Computed values

According to r²SCAN, Al₂₃GdGeSi₅O₄₈ (space group P1) has a bulk elastic modulus of 199 GPa.
According to r²SCAN, HfAu (space group P4/nmm) has a bulk elastic modulus of 153 GPa.
According to r²SCAN, ordered Sn₀.₂₅Ge₀.₇₅O₂ (space group Immm) has a bulk elastic modulus of 234 GPa.
At the r²SCAN level, CsC₇Bi₃ (space group Pc) shows a bulk elastic modulus of 47 GPa.
According to r2SCAN+rVV10, Pd₉Y₃Sr₂P₇ (space group P6̄) has a bulk elastic modulus of 129 GPa.
According to r²SCAN, Co₈Ta₅Ti₃Li₃Si₈ (space group R3m) has a bulk elastic modulus of 194 GPa.
At the r²SCAN level, GaMgLa (space group P6̄2m) shows a bulk elastic modulus of 53 GPa.
According to r2SCAN+U, FeAsO₃ (space group P2₁/c) has a bulk elastic modulus of 22 GPa.
At the r²SCAN level, NaLa12Sn2VO24 (space group P1) shows a bulk elastic modulus of 106 GPa.
At the r²SCAN level, Nb6AgBi (space group Cmcm) shows a bulk elastic modulus of 110 GPa.
According to r2SCAN+rVV10, GaBeAgTe₃ (space group Cm) has a bulk elastic modulus of 53 GPa.
According to r2SCAN+rVV10, BeZn₂HgTe₄ (space group P4̄2m) has a bulk elastic modulus of 52 GPa.
According to r2SCAN+U, NiPtO3 (space group R3c) has a bulk elastic modulus of 223 GPa.
At the r2SCAN+rVV10 level, AlAsSe (space group Pm) shows a bulk elastic modulus of 26 GPa.
At the r²SCAN level, ZrZnSb2 (space group Pmmn) shows a bulk elastic modulus of 86 GPa.
At the r²SCAN level, HfTi2O6 (space group Fddd) shows a bulk elastic modulus of 197 GPa.
At the r²SCAN level, AlPdO₄ (space group I4₁md) shows a bulk elastic modulus of 225 GPa.
At the r2SCAN+U level, CuLiO₂ (space group C2/c) shows a bulk elastic modulus of 84 GPa.
According to r²SCAN, MoBaO₂F₄ (space group P1) has a bulk elastic modulus of 39 GPa.
According to r²SCAN, MgCuLiSe₂ (space group P3m1) has a bulk elastic modulus of 63 GPa.
According to r²SCAN, Sr2ScAlO5 (space group Ima2) has a bulk elastic modulus of 121 GPa.
At the r²SCAN level, ScCuBaSe₃ (space group Cmcm) shows a bulk elastic modulus of 55 GPa.
At the r²SCAN level, RbGeB₃O₇ (space group Pna2₁) shows a bulk elastic modulus of 34 GPa.
According to r²SCAN, TaCu₂RbS₄ (space group C2/m) has a bulk elastic modulus of 37 GPa.